Simulation summary

LAK on r2SCAN geometries run on non-crystalline InGaZnO4 formed by cooling at 270 kelvin per picosecond, O atom (bonded to 2 In and 1 Ga at 1.82 to 2.18 Å) (the higher in coupling of 2 such), melt-quench model no. 3, without defects (remark: such values missed their lab check; a learned potential made the glass) finished: ¹⁷O quadrupole coupling constant (C_Q) = 4.90 MHz
LAK on r2SCAN geometries run on amorphous In2O3, O atom (bonded to 3 In at 2.09 to 2.15 Å) (the lower in coupling of 2 such), defect-free, quenched sample 2 (remark: such values missed their lab check; a learned potential made the glass) finished: ¹⁷O quadrupole coupling constant (C_Q) = 3.51 MHz